M11 predicts that Ga3AlP2Sb2 [Pm] has a calculated band gap of 4.59 eV.
r²SCAN predicts that HfBi2Cu2O4Se2 [I4/mmm, #139] has a calculated band gap of 0.71 eV.
HSE gives a HgCd2S2Te(010) slab [Imm2, #44] (12.9 Å thick) a calculated band gap of 1.33 eV.
HSE gives RuCu4Al2 [I4mm] a calculated band gap of 0.00 eV.
HSE12s predicts that the (101) surface of Ta2Mo3 [P4/mmm] (12.5 Å film) has a calculated band gap of 0.00 eV.
GGA-PBEsol gives a Li4NaNBr2(11-20) slab [R-3m, #166] (5.7 Å thick) a calculated band gap of 1.50 eV.
GW (G0W0 from PBEsol) gives an In2NaI3(001) slab [Immm, #71] (14.3 Å thick) a calculated band gap of 3.16 eV.
GGA-PBEsol predicts that ordered YAgSe0.5S0.5Te [Cm, #8] has a calculated band gap of 1.53 eV.
HSEsol gives a sheet of GaAlS3 [Cmc21] (2 layers) a calculated band gap of 3.69 eV.
rev-vdW-DF2 predicts that a slab model of the (10-10) surface of Sn2InPd2Au (film thickness ~12 Å, plane indexed on the ordered lattice) has a calculated band gap of 0.00 eV.
HISS predicts that the (100) surface of Zn2SnSiAs4 [I-42m] (8.5 Å film) has a calculated band gap of 0.80 eV.
HSE gives a CuThPO(100) slab [P4/nmm, #129] (7.7 Å thick) a calculated band gap of 0.52 eV.
HSE gives a Mn2YGe2(100) slab [I4/mmm, #139] (3.9 Å thick) a calculated band gap of 0.00 eV.
When GaSe (layered) is measured, the band gap is 2.05 eV (300 K, direct). LDA predicts that GaSe [C2/m, #12] has a calculated band gap of 1.11 eV.
HSE gives a slab model of the (100) surface of Ni4MnGe (around 11 Å in thickness, indices relative to the ordered structure's axes, outermost Ni exchanged for Pd) a calculated band gap of 0.00 eV.
HISS+SOC predicts that Zr3ScY2N6 [C2/m, #12] has a calculated band gap of 0.00 eV.
r²SCAN gives a Zn5Ir6Ge(010) slab [Cmmm, #65] (6.4 Å thick) a calculated band gap of 0.00 eV.
HSE predicts that AgNa2Cl3 [Fmmm, #69] has a calculated band gap of 3.38 eV.
HSE predicts that the (110) surface of Hf3TiPd2 [P4mm] (9.1 Å film) has a calculated band gap of 0.00 eV.
HSE gives a CuYS2(11-20) slab [P3m1, #156] (7.7 Å thick) a calculated band gap of 2.78 eV.
HSE predicts that a Nb2Ti(001) slab [I4/mmm, #139] (9.6 Å thick) has a calculated band gap of 0.00 eV.
HISS gives InRh3 [I4/mmm, #139] a calculated band gap of 0.00 eV.
GGA-PBEsol predicts that MnCu2Ni [P4/mmm] has a calculated band gap of 0.00 eV.
r²SCAN gives ordered Cd0.4Zn0.6Se0.4Te0.6 [Cm, #8] a calculated band gap of 0.69 eV.